DFT results

| Crystal | System | Method | Remark | Result |
|---|---|---|---|---|
| underdense amorphous InGaZnO4 of density 5.53 g/cm³ | O atom (bonded to 1 In and 3 Zn; 3.88 Å from the defect) at an O vacancy holding one H (charge -1; as H on metal; the missing O was bonded to 1 Ga and 3 Zn; nearest metals Zn at 2.0 Å, Ga at 2.2 Å, Zn at 2.5 Å, Zn at 2.5 Å and Zn at 2.7 Å) | r2SCAN | such values missed their lab check; a learned potential made the glass; it may ionize in a larger cell; metals trap two of the electrons, and in HSE06 such forms are almost never as stable as charge +1 | electric quadrupole coupling constant C_Q of the O-17 nucleus -2.83 MHz; EFG asymmetry parameter η 0.42 |
| amorphous indium gallium zinc oxide with an atomic ratio of In:Ga:Zn = 2:1:2 | O atom (bonded to 3 In; 3.09 Å from the defect) at an O vacancy holding two H (charge +2; as one H on metal and a hydroxyl; the missing O was bonded to 2 In and 2 Zn; nearest metals In at 2.2 Å, In at 2.6 Å, Zn at 2.7 Å, Zn at 3.0 Å and In at 3.8 Å) | HSE06 on r²SCAN geometries | such values missed their lab check; a learned potential made the glass; the structure isn't a minimum in HSE06; the sign means little, as η is near 1 | electric quadrupole coupling constant C_Q of the O-17 nucleus 4.48 MHz |
| non-crystalline Ga-Zn oxide of metal composition Ga:Zn = 1:5 | O atom (bonded to 1 Ga and 2 Zn; 3.12 Å from the defect) at an O vacancy holding two H (charge +2; as one H on metal and a hydroxyl; the missing O was bonded to 4 Zn; nearest metals Zn at 2.1 Å, Zn at 2.2 Å, Zn at 2.3 Å, Zn at 2.8 Å and Zn at 3.7 Å) | r2SCAN | such values missed their lab check; a learned potential made the glass | electric quadrupole coupling constant C_Q of the O-17 nucleus 3.98 MHz; EFG asymmetry parameter η 0.56 |
| amorphous indium gallium zinc oxide with an atomic ratio of In:Ga:Zn = 10:1:1 | O atom (bonded to 3 In and 1 Zn at 2.05 to 2.22 Å), defect-free, quenched sample 2 | HSE06 on r²SCAN geometries | such values missed their lab check; a learned potential made the glass | electric quadrupole coupling constant C_Q of the O-17 nucleus -2.42 MHz |